Formula  Space group  System  Theory  Result
weberite-type Ho3TaO7  -  -  DFT-HSE06  mean atomic volume 13 A^3/atom
AgZn3InS5  C2221  neutral Ag vacancy, Ag-rich chemical potentials  r2SCAN+rVV10  formation energy E_f 0.8 eV